Mg$_2$STe (space group P3m1)
functional: PBEsol on HSE06 bands + spin-orbit coupling
remark: doubtful
hole mobility μ$_h$ along [001] at 300 K: 1.340 cm² V⁻¹ s⁻¹
out-of-plane hole mobility at 300 K (normal to the strain plane): 1.340 cm² V⁻¹ s⁻¹

AlBN$_2$ (space group P-4m2)
functional: PBEsol on HSE06 bands + spin-orbit coupling
remark: doubtful
hole mobility μ$_h$ along [001] at 300 K: 66.58 cm² V⁻¹ s⁻¹

BaAlSnH (space group P3m1)
functional: PBEsol on HSE06 bands + spin-orbit coupling
remark: doubtful
hole mobility μ$_h$ along [001] at 300 K: 173.1 cm² V⁻¹ s⁻¹

r-BS
functional: PBEsol on HSE06 bands + spin-orbit coupling
remark: doubtful
hole mobility μ$_h$ along [001] at 300 K: 310.8 cm² V⁻¹ s⁻¹

GeSi$_2$ (space group P-3m1)
functional: PBEsol on HSE06 bands + spin-orbit coupling
hole mobility μ$_h$ along [001] at 300 K: 977.5 cm² V⁻¹ s⁻¹

SnSiGe$_2$ (space group P-4m2), at 2 GPa
functional: PBEsol on HSE06 bands + spin-orbit coupling
remark: doubtful
hole mobility μ$_h$ along [001] at 300 K: 3172 cm² V⁻¹ s⁻¹

SiGe (space group P-6m2), at 3 GPa
functional: PBEsol on HSE06 bands + spin-orbit coupling
hole mobility μ$_h$ along [001] at 300 K: 2465 cm² V⁻¹ s⁻¹

ZnSiN$_2$ (space group R3m), at 2.5 GPa
functional: PBEsol on HSE06 bands + spin-orbit coupling
remark: doubtful
hole mobility μ$_h$ along [001] at 300 K: 12.33 cm² V⁻¹ s⁻¹

CuPt-ordered InAlP2 (space group R3m), at 3 GPa
functional: PBEsol on HSE06 bands + spin-orbit coupling
remark: doubtful
hole mobility μ$_h$ along [001] at 300 K: 68.64 cm² V⁻¹ s⁻¹

AlSiCN (space group P3m1)
functional: PBEsol on HSE06 bands + spin-orbit coupling
remark: doubtful
hole mobility μ$_h$ along [001] at 300 K: 22.53 cm² V⁻¹ s⁻¹